First-principles data

| Compound | System | Functional | Remark | Molecular adsorption energy (negative if bound) [eV] |
|---|---|---|---|---|
| amorphous SiO2 with 4.1 OH per nm² | MoCl5 adsorbed on a full inhibitor layer of HCOOH (bound by HCOOH + OH* → CHO2* + H2O; 4.1 per nm²), 1.45 nm² cell | optB88-vdW//r²SCAN+rVV10 | not checked against measurements; one patch of a glass that a learned potential made; the slab has a lower form | -1.03 |
| clean TiN(100) surface | dicarbonyl(methylcyclopentadienyl)(nitrosyl)molybdenum adsorbed, 1.16 nm² cell | r²SCAN+rVV10 | not checked against measurements | -2.95 |
| bare W(110) | MoCl5 adsorbed on a full inhibitor layer of diethyl disulfide (bound by Et2S2 → 2 C2H5S*; 2.7 per nm²), less one molecule per cell,, 1.48 nm² cell | rev-vdW-DF2//r²SCAN+rVV10 | not checked against measurements; the inhibitors move aside, over an unknown barrier | -6.20 |
| clean (0001) surface of ruthenium | Hf(NO3)4 adsorbed on a full inhibitor layer of acetic acid (bound by AcOH → C2H3O2* + ½ H2; 7.6 per nm²), 1.57 nm² cell | r²SCAN+rVV10 | not checked against measurements; the adsorbed precursor is ionized, so this holds only at about one per cell | -0.84 |
| amorphous Al2O3 with 7.2 OH per nm² | tricarbonyl(cycloheptatriene)molybdenum adsorbed on a full inhibitor layer of acetic acid (bound by AcOH + OH* → C2H3O2* + H2O; 5.4 per nm²), 1.11 nm² cell | ωB97M-V//r²SCAN+rVV10 | not checked against measurements; one patch of a glass that a learned potential made; the reference layer relaxed to a lower form; the slab has a lower form | -0.80 |
| amorphous Si3N4 with 4.3 NH2 and 4.3 NH per nm² | HfCl4 adsorbed on a full inhibitor layer of acetylacetone (enol) (bound by Hacac + NH2* → C5H7O2* + NH3; 3.4 per nm²), 1.16 nm² cell | r²SCAN+rVV10 | not checked against measurements; one patch of a glass that a learned potential made; the slab has a lower form | -1.47 |
| Si(100)-(2×1) with two H per dimer, one on each dimer atom | TiI4 adsorbed, 1.18 nm² cell | HSE06-D3(BJ)//r²SCAN+rVV10 | not checked against measurements | -0.81 |
| amorphous HfO₂ surface with an OH density of 6.7 nm⁻² | MoOCl4 adsorbed, 1.19 nm² cell | r²SCAN+rVV10 | not checked against measurements; includes a rearrangement of the surface; one patch of a glass that a learned potential made | -2.16 |
| amorphous TiO2 with 4.1 OH per nm² | pyridine adsorbed, 1.46 nm² cell | rev-vdW-DF2//r²SCAN+rVV10 | not checked against measurements; one patch of a glass that a learned potential made | -1.22 |
| clean (110) surface of molybdenum | MoCl5 adsorbed on a full inhibitor layer of imidazole (bound by imidazole → C3H3N2* + ½ H2; 5.9 per nm²), less one molecule per cell,, 1.54 nm² cell | r²SCAN+rVV10 | not checked against measurements; the adsorbed precursor is ionized, so this holds only at about one per cell | -4.36 |
| clean (111) surface of platinum | MoF6 adsorbed, 1.07 nm² cell | rev-vdW-DF2//r²SCAN+rVV10 | this method missed its lab check on desorption; a structure isn't fully relaxed; its electronic state is in doubt | -0.38 |
| clean (111) surface of copper | bis(ethylcyclopentadienyl)ruthenium adsorbed on a full inhibitor layer of 2,2,6,6-tetramethyl-3,5-heptanedione (enol) (bound by Hthd → C11H19O2* + ½ H2; 1.3 per nm²), less one molecule per cell,, 1.48 nm² cell | rev-vdW-DF2//r²SCAN+rVV10 | not checked against measurements; the inhibitors move aside, over an unknown barrier | -1.00 |
| a-MoO₃ with 4.1 OH/nm² (Mo native oxide model) | tetraisopropoxohafnium adsorbed, 1.46 nm² cell | r²SCAN+rVV10 | not checked against measurements; includes a rearrangement of the surface; one patch of a glass that a learned potential made | -2.01 |